Calculated properties

r2SCAN run on In₂MgCa (space group Fm3̄m) finished: imaginary dielectric function ε_2 (interband only) at 3 eV = 16, imaginary dielectric function ε_2 (interband only) at 5 eV = 2.5
r2SCAN run on In₁₁MgBa (space group C2/m) finished: imaginary dielectric function ε_2 (interband only) at 3 eV = 7.1, imaginary dielectric function ε_2 (interband only) at 5 eV = 1.6
r2SCAN run on GaZn₂Ir₂NiZr₃ (space group Amm2) finished: imaginary dielectric function ε_2 (interband only) at 0.5 eV = 125, imaginary dielectric function ε_2 (interband only) at 0.75 eV = 56, imaginary dielectric function ε_2 (interband only) at 1 eV = 29, imaginary dielectric function ε_2 (interband only) at 1.25 eV = 20, imaginary dielectric function ε_2 (interband only) at 1.5 eV = 22, imaginary dielectric function ε_2 (interband only) at 2 eV = 23
r2SCAN run on SnGa₂Mg₂ (space group P4/mbm) finished: imaginary dielectric function ε_2 (interband only) at 3 eV = 6.9, imaginary dielectric function ε_2 (interband only) at 5 eV = 2.6
r2SCAN run on Sr2Pt2Sn3 (space group C2/m) finished: imaginary dielectric function ε_2 (interband only) at 0.5 eV = 65, imaginary dielectric function ε_2 (interband only) at 0.75 eV = 43, imaginary dielectric function ε_2 (interband only) at 1 eV = 32, imaginary dielectric function ε_2 (interband only) at 1.25 eV = 29, imaginary dielectric function ε_2 (interband only) at 1.5 eV = 23, imaginary dielectric function ε_2 (interband only) at 2 eV = 16
r2SCAN run on SnAg₂Y₂ (space group P4/mbm) finished: imaginary dielectric function ε_2 (interband only) at 3 eV = 14, imaginary dielectric function ε_2 (interband only) at 5 eV = 4.9
r2SCAN run on Zn₄Cu₃Pd (space group I4/mmm) finished: imaginary dielectric function ε_2 (interband only) at 0.5 eV = 79, imaginary dielectric function ε_2 (interband only) at 0.75 eV = 86, imaginary dielectric function ε_2 (interband only) at 1 eV = 26, imaginary dielectric function ε_2 (interband only) at 1.25 eV = 10, imaginary dielectric function ε_2 (interband only) at 1.5 eV = 5.5, imaginary dielectric function ε_2 (interband only) at 2 eV = 2.5
r2SCAN run on Cu₄ZrMg₃ (space group R3̄m) finished: imaginary dielectric function ε_2 (interband only) at 0.5 eV = 82, imaginary dielectric function ε_2 (interband only) at 0.75 eV = 63, imaginary dielectric function ε_2 (interband only) at 1 eV = 47, imaginary dielectric function ε_2 (interband only) at 1.25 eV = 32, imaginary dielectric function ε_2 (interband only) at 1.5 eV = 21, imaginary dielectric function ε_2 (interband only) at 2 eV = 14
r²SCAN+rVV10 run on La₄GeAsS₂ (space group P2/m) finished: imaginary dielectric function ε_2 (interband only) at 3 eV = 7.5, imaginary dielectric function ε_2 (interband only) at 5 eV = 6.9
r2SCAN run on GaIr₂TiY (space group I4̄m2) finished: imaginary dielectric function ε_2 (interband only) at 0.5 eV = 36, imaginary dielectric function ε_2 (interband only) at 0.75 eV = 54, imaginary dielectric function ε_2 (interband only) at 1 eV = 30, imaginary dielectric function ε_2 (interband only) at 1.25 eV = 23, imaginary dielectric function ε_2 (interband only) at 1.5 eV = 16, imaginary dielectric function ε_2 (interband only) at 2 eV = 16
r2SCAN run on Ca2Pd3P4 (space group I4/mmm) finished: imaginary dielectric function ε_2 (interband only) at 0.5 eV = 37, imaginary dielectric function ε_2 (interband only) at 0.75 eV = 37, imaginary dielectric function ε_2 (interband only) at 1 eV = 27, imaginary dielectric function ε_2 (interband only) at 1.25 eV = 21, imaginary dielectric function ε_2 (interband only) at 1.5 eV = 19, imaginary dielectric function ε_2 (interband only) at 2 eV = 12
r2SCAN run on Ba3PdAu3 (space group Imm2) finished: imaginary dielectric function ε_2 (interband only) at 0.5 eV = 31, imaginary dielectric function ε_2 (interband only) at 0.75 eV = 27, imaginary dielectric function ε_2 (interband only) at 1 eV = 23, imaginary dielectric function ε_2 (interband only) at 1.25 eV = 13, imaginary dielectric function ε_2 (interband only) at 1.5 eV = 8.3, imaginary dielectric function ε_2 (interband only) at 2 eV = 11
r2SCAN run on IrSc₃O (space group Cmcm) finished: imaginary dielectric function ε_2 (interband only) at 3 eV = 10, imaginary dielectric function ε_2 (interband only) at 5 eV = 8.4
r2SCAN run on Ir₂NbZrSr (space group I4̄m2) finished: imaginary dielectric function ε_2 (interband only) at 3 eV = 12, imaginary dielectric function ε_2 (interband only) at 5 eV = 12
r²SCAN+rVV10 run on InBa₂SbAs (space group P2₁/m) finished: imaginary dielectric function ε_2 (interband only) at 3 eV = 11, imaginary dielectric function ε_2 (interband only) at 5 eV = 6.9
r²SCAN+rVV10 run on PtTe5 (space group P2/m) finished: imaginary dielectric function ε_2 (interband only) at 3 eV = 11, imaginary dielectric function ε_2 (interband only) at 5 eV = 4.4
r2SCAN run on NbTiP (space group Pnma) finished: imaginary dielectric function ε_2 (interband only) at 0.5 eV = 74, imaginary dielectric function ε_2 (interband only) at 0.75 eV = 56, imaginary dielectric function ε_2 (interband only) at 1 eV = 46, imaginary dielectric function ε_2 (interband only) at 1.25 eV = 40, imaginary dielectric function ε_2 (interband only) at 1.5 eV = 30, imaginary dielectric function ε_2 (interband only) at 2 eV = 22
r2SCAN run on Sn₃Pd₁₂Si (space group P4/mmm) finished: imaginary dielectric function ε_2 (interband only) at 3 eV = 13, imaginary dielectric function ε_2 (interband only) at 5 eV = 5.6
r2SCAN run on Zr2TiPd3 (space group Cmmm) finished: imaginary dielectric function ε_2 (interband only) at 3 eV = 11, imaginary dielectric function ε_2 (interband only) at 5 eV = 10
r2SCAN run on Sc4Rh2PdAg (space group R-3m) finished: imaginary dielectric function ε_2 (interband only) at 0.5 eV = 88, imaginary dielectric function ε_2 (interband only) at 0.75 eV = 37, imaginary dielectric function ε_2 (interband only) at 1 eV = 22, imaginary dielectric function ε_2 (interband only) at 1.25 eV = 12, imaginary dielectric function ε_2 (interband only) at 1.5 eV = 9.1, imaginary dielectric function ε_2 (interband only) at 2 eV = 9.1
r2SCAN run on Rh₂MgLa (space group P4/mmm) finished: imaginary dielectric function ε_2 (interband only) at 0.5 eV = 2.3, imaginary dielectric function ε_2 (interband only) at 0.75 eV = 9.0, imaginary dielectric function ε_2 (interband only) at 1 eV = 17, imaginary dielectric function ε_2 (interband only) at 1.25 eV = 23, imaginary dielectric function ε_2 (interband only) at 1.5 eV = 25, imaginary dielectric function ε_2 (interband only) at 2 eV = 27
r2SCAN run on In₂Zr₃HfC₂ (space group P3m1) finished: imaginary dielectric function ε_2 (interband only) at 3 eV = 12, imaginary dielectric function ε_2 (interband only) at 5 eV = 9.4
r2SCAN run on Sn₂GaBa₂ (space group Amm2) finished: imaginary dielectric function ε_2 (interband only) at 3 eV = 12, imaginary dielectric function ε_2 (interband only) at 5 eV = 6.8
r2SCAN run on GaAu₅Cu₆ (space group Cmmm) finished: imaginary dielectric function ε_2 (interband only) at 0.5 eV = 89, imaginary dielectric function ε_2 (interband only) at 0.75 eV = 35, imaginary dielectric function ε_2 (interband only) at 1 eV = 17, imaginary dielectric function ε_2 (interband only) at 1.25 eV = 7.9, imaginary dielectric function ε_2 (interband only) at 1.5 eV = 4.7, imaginary dielectric function ε_2 (interband only) at 2 eV = 5.3
r2SCAN run on LaInGaSn (space group Pmmm) finished: imaginary dielectric function ε_2 (interband only) at 3 eV = 9.9, imaginary dielectric function ε_2 (interband only) at 5 eV = 7.1
r2SCAN run on IrY₃ (space group Pnma) finished: imaginary dielectric function ε_2 (interband only) at 3 eV = 13, imaginary dielectric function ε_2 (interband only) at 5 eV = 6.3
r2SCAN run on GaCoFe₂N (space group P4/mmm) finished: imaginary dielectric function ε_2 (interband only) at 3 eV = 16, imaginary dielectric function ε_2 (interband only) at 5 eV = 12
r2SCAN run on Sn₃Zr₅Te (space group P6₃/mcm) finished: imaginary dielectric function ε_2 (interband only) at 3 eV = 15, imaginary dielectric function ε_2 (interband only) at 5 eV = 10
r²SCAN+rVV10 run on ZnSrSb₂ (space group I4/mmm) finished: imaginary dielectric function ε_2 (interband only) at 3 eV = 23, imaginary dielectric function ε_2 (interband only) at 5 eV = 9.6
r2SCAN run on Au2Ga2Bi (space group I4/mmm) finished: imaginary dielectric function ε_2 (interband only) at 3 eV = 13, imaginary dielectric function ε_2 (interband only) at 5 eV = 5.1
r2SCAN run on Zn₃Ca₄Si (space group Pmm2) finished: imaginary dielectric function ε_2 (interband only) at 0.5 eV = 76, imaginary dielectric function ε_2 (interband only) at 0.75 eV = 33, imaginary dielectric function ε_2 (interband only) at 1 eV = 24, imaginary dielectric function ε_2 (interband only) at 1.25 eV = 19, imaginary dielectric function ε_2 (interband only) at 1.5 eV = 19, imaginary dielectric function ε_2 (interband only) at 2 eV = 8.2
r2SCAN run on Zn₅Sr (space group Pnma) finished: imaginary dielectric function ε_2 (interband only) at 3 eV = 15, imaginary dielectric function ε_2 (interband only) at 5 eV = 3.6